DFT results

Compound	Symmetry	Method	Result
NbNi6Zn5	P2/m	r²SCAN	elastic modulus c46 24.5 GPa
Zr₂Cr₄Al₃C₃ i-MAX phase	-	r²SCAN	elastic modulus c11 325 GPa; elastic modulus c12 52.9 GPa; elastic modulus c13 68.6 GPa; elastic modulus c22 330 GPa; elastic modulus c23 71.7 GPa; elastic modulus c33 307 GPa
Ti6AlSi	P-6m2	r²SCAN	elastic modulus c11 174 GPa; elastic modulus c12 138 GPa; elastic modulus c13 72.0 GPa; elastic modulus c33 260 GPa; elastic modulus c44 71.3 GPa
Nd₂PdGa₁₂	P4/nbm	r²SCAN	elastic modulus c11 121 GPa; elastic modulus c12 48.4 GPa; elastic modulus c13 55.9 GPa; elastic modulus c33 166 GPa; elastic modulus c44 55.2 GPa; elastic modulus c66 41.7 GPa
Rb3Cu8S6	C2/m	r²SCAN	elastic modulus c46 2.0 GPa
VNi₃Rh	Cm	r²SCAN	elastic modulus c11 353 GPa; elastic modulus c12 208 GPa; elastic modulus c13 153 GPa; elastic modulus c22 304 GPa; elastic modulus c23 190 GPa; elastic modulus c33 343 GPa
Cu₂RhTeO₆	P1̄	r²SCAN	elastic modulus c11 203 GPa; elastic modulus c12 74.9 GPa; elastic modulus c13 71.6 GPa; elastic modulus c22 137 GPa; elastic modulus c23 101 GPa; elastic modulus c33 190 GPa
La₂Y₂Ge₂O	I4/mmm	r²SCAN	elastic modulus c11 166 GPa; elastic modulus c12 47.9 GPa; elastic modulus c13 39.8 GPa; elastic modulus c33 115 GPa; elastic modulus c44 33.1 GPa; elastic modulus c66 63.7 GPa